- Ti2N (P42/mnm), palladium impurity atoms dissolved, chemical potentials bounded by the elemental phases or spontaneous vacancy formation, competing compounds not considered: RPBE on r2SCAN geometries (remark: the same calculation in r2SCAN missed its lab check) Ti-rich equilibrium activation enthalpy of diffusion via V_Ti, with its most stable site as the zero of energy 5.10 eV, activation energy for Ti-vacancy-mediated diffusion at equilibrium under N-rich conditions, referenced to the most stable site 3.33 eV
- TiSi2 (Cmcm), palladium impurity atoms dissolved, chemical potentials bounded by the elemental phases or spontaneous vacancy formation, competing compounds not considered: optB86b-vdW on r2SCAN geometries (remark: the same calculation in r2SCAN missed its lab check) Ti-rich equilibrium activation enthalpy of diffusion via V_Ti, with its most stable site as the zero of energy 10.56 eV, activation energy for Si-vacancy-mediated diffusion at equilibrium under Ti-rich conditions, referenced to the most stable site 1.27 eV, activation energy for Ti-vacancy-mediated diffusion at equilibrium under Si-rich conditions, referenced to the most stable site 6.32 eV, Si-rich equilibrium activation enthalpy of diffusion via V_Si, with its most stable site as the zero of energy 2.12 eV
- TiRu (Pm-3m), sodium impurity atoms dissolved, chemical potentials bounded by the elemental phases or spontaneous vacancy formation, competing compounds not considered: r²SCAN (remark: this method missed its lab check; may not be converged with the cell's size; this route is in doubt) activation energy for Ti-vacancy-mediated diffusion at equilibrium under Ru-rich conditions, referenced to the most stable site 5.01 eV, Ti-rich equilibrium activation enthalpy of diffusion via V_Ti, with its most stable site as the zero of energy 7.69 eV
- TiB2 (P6/mmm), germanium impurity atoms dissolved, chemical potentials bounded by the elemental phases or spontaneous vacancy formation, competing compounds not considered: optB86b-vdW on r2SCAN geometries (remark: the same calculation in r2SCAN missed its lab check; may not be converged with the cell's size; this route is in doubt) Ti-rich equilibrium activation enthalpy of diffusion via V_Ti, with its most stable site as the zero of energy 13.73 eV, activation energy for Ti-vacancy-mediated diffusion at equilibrium under B-rich conditions, referenced to the most stable site 6.06 eV
- Ti5Si3 (P63/mcm), vanadium impurity atoms dissolved, chemical potentials bounded by the elemental phases or spontaneous vacancy formation, competing compounds not considered: r²SCAN (remark: this method missed its lab check) Ti-rich equilibrium activation enthalpy of diffusion via V_Ti, with its most stable site as the zero of energy 6.02 eV, activation energy for Ti-vacancy-mediated diffusion at equilibrium under Si-rich conditions, referenced to the most stable site 4.71 eV
- TiSi (Pnma), dissolved W, rich limits set by the pure elements or spontaneous vacancies, ignoring other compounds: RPBE on r2SCAN geometries (remark: the same calculation in r2SCAN missed its lab check) Ti-rich equilibrium activation enthalpy of diffusion via V_Ti, with its most stable site as the zero of energy 6.62 eV, activation energy for Ti-vacancy-mediated diffusion at equilibrium under Si-rich conditions, referenced to the most stable site 5.15 eV